Computed values

We ran r2SCAN+rVV10 on the pyrite-type NiSe2 (100) surface and found that its IP is 4.9 eV.
When the BaLi2I4 (100) surface (No. 97) is calculated with r2SCAN+rVV10, the IP is 6.9 eV.
We ran r2SCAN+rVV10 on the CePH (10-10) surface (No. 194) and found that its IP is 4.5 eV.
When the (10-10) surface of La3CuGeSe7 (P63) is calculated with r2SCAN meta-GGA, the IP is 5.4 eV.
We ran r2SCAN+rVV10 on the AlBaGeH (11-20) surface (No. 156) and found that its IP is 3.8 eV.
When the rhombohedral YOF (0001) surface is calculated with r2SCAN+D4, the IP is 6.7 eV.
We ran r2SCAN meta-GGA on the MoLi2O4 (100) surface (No. 227) and found that its IP is 7.7 eV.
When the (11-28) surface of Sr3SbBO3 (P63/mmc) is calculated with r2SCAN+rVV10, the IP is 3.3 eV.